DFT results

DFT (LDA) gives the (010) facet of Rb2HOBr (P21/m) (8.8 Å slab) (remark: doubtful: it includes the strain energy of another functional's geometry) a surface energy of 0.3 J/m².

DFT (LDA) predicts that the (101) facet of Hf2TiGe2 (P4/mbm) (9.8 Å slab) (remark: doubtful: it includes the strain energy of another functional's geometry) has a surface energy of 2.5 J/m².

mBEEF predicts that the (110) facet of Mg4ZrAg5 (P4/mmm) (9.0 Å slab) (remark: doubtful: it includes the strain energy of another functional's geometry) has a surface energy of 1.0 J/m².

DFT (PBEsol) gives the (11-20) facet of YbHg2 (P6/mmm) (9.7 Å slab) a surface energy of 0.9 J/m².

CHGNet 0.3.0 (machine-learned potential) predicts that the (010) facet of V2TiMoO8 (Immm) (9.8 Å slab) has a surface energy of 0.5 J/m².

DFT (PBEsol) gives the (11-20) surface of La2CoRhO6 (R-3) (11.2 Å film) (remark: doubtful) a surface energy of 1.0 J/m².

MACE-MPA-0 (machine-learned potential) gives the (10-10) facet of Ca4Pt3Ag (R-3m) (5.7 Å slab) (remark: doubtful: the cells may differ in a second way, such as a distortion that only some of them made, so their differences needn't come from the stated change) a surface energy of 0.7 J/m².

vdW-DF-cx predicts that the (110) facet of WNi3Zn2 (P4/mmm) (5.6 Å slab) (remark: doubtful: it includes the strain energy of another functional's geometry) has a surface energy of 2.5 J/m².

SevenNet-0 (machine-learned potential) predicts that the (10-10) facet of gallium fluoride (GaF3) (R-3c) (4.3 Å slab) (remark: doubtful: the cells may differ in a second way, such as a distortion that only some of them made, so their differences needn't come from the stated change) has a surface energy of 0.3 J/m².

WC gives the (110) facet of RuPt (P4/nmm) (7.6 Å slab) (remark: doubtful: it includes the strain energy of another functional's geometry) a surface energy of 3.0 J/m².

hybrid DFT (HSE06) gives the (110) facet of Ca2YAg (P4mm) (5.2 Å slab) (remark: doubtful: it includes the strain energy of another functional's geometry) a surface energy of 0.6 J/m².

MACE-MPA-0 (machine-learned potential) predicts that the (110) facet of Ti3Co2Al (P4/mmm) (6.0 Å slab) has a surface energy of 1.8 J/m².

PET-OMAD-S (machine-learned potential) predicts that the (11-20) surface of RuPtAl4 (R-3m) (4.1 Å film) has a surface energy of 1.4 J/m².

hybrid DFT (HSE06) gives the (001) facet of Ti8In (I4/mmm) (3.9 Å slab) (remark: doubtful: it includes the strain energy of another functional's geometry) a surface energy of 1.7 J/m².

DFT (r2SCAN) gives the (11-20) facet of Ru6Pt (R-3m) (4.0 Å slab) a surface energy of 2.8 J/m².

PET-OMAD-S (machine-learned potential) gives the (11-20) facet of Y2SSeH2 (P-3m1) (5.6 Å slab) a surface energy of 1.3 J/m².

DFT (PBEsol) gives the (11-20) surface of MgSnF6 (R-3) (8.0 Å film) a surface energy of 0.7 J/m².

rSCAN predicts that the (10-10) facet of Cs2Sb2Al2O7 (P-3m1) (9.9 Å slab) (remark: doubtful: it includes the strain energy of another functional's geometry) has a surface energy of 1.1 J/m².

PET-MAD-S 1.6 (machine-learned potential) predicts that the (0001) surface of Ti2Mo5 (R-3m) (12.7 Å film) has a surface energy of 3.5 J/m².

hybrid DFT (HSE06) predicts that the (010) surface of LuSeO3F (P21/m) (6.9 Å film) has a surface energy of 0.4 J/m².

DFT (r2SCAN) predicts that the (110) facet of Ni4Zn (I4/m) (11.8 Å slab) has a surface energy of 2.6 J/m².

hybrid DFT (HSE06) gives the (010) facet of Au3In2Sb (Cmcm) (11.1 Å slab) (remark: doubtful: it includes the strain energy of another functional's geometry) a surface energy of 0.6 J/m².

DFT (r2SCAN) gives the (100) surface of Ta5Ga3 (I4/mcm) (10.2 Å film) a surface energy of 2.8 J/m².

r2SCAN+D3(BJ)-ATM predicts that the (110) facet of BaSr3Zn2 (C2/m) (12.8 Å slab) has a surface energy of 0.6 J/m².

BLYP predicts that the (0001) facet of RhCu2 (P-3m1) (6.3 Å slab) (remark: doubtful: it includes the strain energy of another functional's geometry) has a surface energy of 1.0 J/m².

PET-OMat-S (machine-learned potential) predicts that the (11-20) facet of LaAuSi (P-6m2) (4.3 Å slab) has a surface energy of 1.1 J/m².

hybrid DFT (HSE06) predicts that the (010) surface of CuIn3 (P21/m) (7.9 Å film) (remark: doubtful: it includes the strain energy of another functional's geometry) has a surface energy of 0.6 J/m².

r2SCAN+SOC predicts that the (10-10) facet of YRu2 (P63/mmc) (4.5 Å slab) (remark: doubtful: it includes the strain energy of another functional's geometry) has a surface energy of 1.9 J/m².

DFT (r2SCAN) gives the (001) surface of CuP2 (P21/c) (13.7 Å film) a surface energy of 1.4 J/m².

DFT (r2SCAN) predicts that the (11-20) facet of RhNiCu2 (R-3m) (3.9 Å slab) has a surface energy of 2.1 J/m².

DFT (r2SCAN) gives the (100) facet of zinc metatitanate (ZnTiO3) (P-1) (9.9 Å slab) a surface energy of 0.5 J/m².

DFT (r2SCAN) gives the (100) facet of MgSc2Au2 (P4/mbm) (11.5 Å slab) a surface energy of 1.5 J/m².